Simulation summary

Formula  Symmetry  System  Method  Remark  Result
Σ3 (111)[1-10] symmetric tilt grain boundary in bcc Mo  -  pulled along its normal at 0 K with the lateral lattice held, 30-site bicrystal 4.5 Å across at its narrowest with boundaries 14 Å apart  r2SCAN  not checked against measurements  change in the ideal tensile strength from the perfect crystal's (that being pulled the same way in its smallest cell) -15.8 %
amorphous InZnO_x (In/Zn = 1/3)  -  Zn atom (bonded to 4 O at 1.97 to 2.04 Å), undefected host, quenched structure no. 1  r2SCAN with semicore states  such values missed their lab check; a learned potential made the glass; the sign means little, as η is near 1  zinc-67 quadrupolar coupling C_Q 14.4 MHz
In-Ga-Zn oxide (amorphous, 2:2:1 metal atomic ratio)  -  Zn atom (bonded to 4 O; 3.41 Å from the defect) at interstitial H (charge +1; as a hydroxyl; nearest metals Ga at 2.4 Å, In at 2.5 Å, Ga at 2.7 Å, Ga at 2.8 Å and In at 3.2 Å)  r2SCAN  such values missed their lab check; a learned potential made the glass  zinc-67 quadrupolar coupling C_Q 22.7 MHz; electric-field-gradient (EFG) asymmetry η 0.86
α-cristobalite SiO2(101) with 4.9 single silanols per nm²  -  C atom (in C6H19N3Sb; bonded to 3 H and N; C-N 1.45 Å; one of 4 alike) of reacted Sb(NMe2)3 (turned into C6H19N3Sb (with H from the slab, on O)), coverage 0.61 per nm²  r2SCAN on r2SCAN+rVV10 geometries  other products may be lower; less sure, as electrons probably drifted into a level that the hole pulls down  Bader atomic charge q(C) in the core-hole final state, hole charge counted -0.72 e; ΔN_Bader of the adsorbate (core-hole state minus ground state, overestimates charge transfer) 0.09
C replacing O near the amorphous SiO2/amorphous InGaZnO4 interface (structural model 2)  -  at a depth of 6.6 Å in amorphous InGaZnO4 from interface 1  r2SCAN  one site in one model; a metastable level in HSE06; the glass itself may hold the carrier; includes a wider rearrangement of the stack; the same calculation in HSE06 missed its lab check  +1/0 trap level above the valence band edge of amorphous InGaZnO4 1.42 eV
hcp-Ru STGB (11-21)[1-100] with Sn solute  -  1 solute atom per 0.84 nm²  r2SCAN  not checked against measurements; the host has moments that may be an artifact  solute segregation energy at the as-cleaved fracture surface, no redistribution to more stable sites, relative to a substitutional site in bulk Ru (negative means attraction to the surface) -3.10 eV
La7 Pd3  P63mc  -  r2SCAN  -  unit-cell parameter a 10.362 angstrom; c 6.631 angstrom
reaction NH3* + O* → NH2* + OH* on Al-terminated γ-TiAl(110)  -  -  harmonic transition-state theory on optB88-vdW//rev-vdW-DF2  the same calculation in rev-vdW-DF2 missed its lab check on barriers; the surface itself rearranges; a lower minimum lies just before the saddle  log10 of the forward rate constant in s⁻¹ at 200 °C, per site at unit coverages -0.4; log10 of the forward rate constant in s⁻¹ at 300 °C, per site at unit coverages 1.8; log10 of the forward rate constant in s⁻¹ at 400 °C, per site at unit coverages 3.2
SiH2F2* → SiH2F* + F* on the Si-terminated Mo3Si(110) surface  -  -  rev-vdW-DF2  this method missed its lab check  activation energy from the adsorbed reactant 0.68 eV; transition-state energy referenced to the vapor-phase reactant -0.78 eV
hydrogen-terminated Si(001)-2×1 surface with SB steps in the non-rebonded configuration  -  reaction H* + H* → H2(g) (recombinative desorption) at two neighbouring atoms of a step's edge (Si-H and Si-H), slab model with a 4.73 nm² lateral cell  HSE06-D3(BJ)//r2SCAN+rVV10  not checked against measurements; its electronic state is in doubt  energy of reaction to the adsorbed products (desorption not included) 2.24 eV; desorption energy of the gaseous product 0.08 eV
loss of N(CH3)3 from surface-bound AlH(N(CH3)3), giving AlH* + N(CH3)3*, on Al/Rh-terminated RhAl(110)  -  -  rev-vdW-DF2  this method missed its lab check; further bonds break past the saddle  activation energy from the adsorbed reactant 1.18 eV
hydroxylated α-Al2O3(0001), with 15.3 bridging OH per nm²  -  adsorbed product of the step O-H* + O-AlMe(OiPr)* → (O)2Al(OiPr)* + CH4 (earlier: AlMe2(OiPr) monomer binds at O-H and loses Me as CH4), coverage 0.73 per nm²  r2SCAN on r2SCAN+rVV10 geometries  the product may have lower forms  vacuum level with the adsorbate relative to that of the adsorbate-free surface 0.40 eV
bare monoclinic HfO2(-111)  -  one impact of a neutral 35 eV Ar atom, incident along the normal, aimed at a point 0.1 Å from the highest Hf atom, on a line that passes 1.69 Å from O at the top and 0.10 Å from Hf 0.9 Å below the top, slab at 0 K, depths below the host's highest atom, negative above it  r2SCAN molecular dynamics  one trajectory, not a mean  ΔPE at 32.7 fs 7.22 eV; ΔPE at 40.7 fs 3.76 eV; ΔPE at 48.3 fs 5.69 eV; ΔPE at 55.8 fs 6.94 eV; ΔPE at 98.2 fs 13.00 eV; ΔPE at 181.8 fs 12.37 eV
the gas-phase dissociative ionization e⁻ + InH(OMe)2 → InH(OMe) + OCH3⁺ (rearranged) + 2 e⁻  -  -  CCSD(T)//ωB97X-D3(BJ)  not checked against measurements  thermochemical threshold at 0 K 10.37 eV
gaseous Nb(O)H2⁻  -  triplet, anion of: dihydridooxoniobium  r2SCAN-D4//ωB97X-D3(BJ)  the singlet is spin-contaminated, so the true gap is probably about twice this  ΔE(triplet → singlet) excluding zero-point energy 0.10 eV
clean Si(001)-2x1 with its in-plane lattice constant changed by +1.5%  -  reaction P (adatom) + Si (top layer) → P (top layer) + Si (adatom) (an adatom's exchange into the top layer), slab model with a 2.44 nm² lateral cell  r2SCAN+rVV10  not checked against measurements; a bare dimer is flat rather than buckled in some state; on this stretched face a flat dimer may be lower  activation energy Ea 1.06 eV; reverse reaction barrier 0.33 eV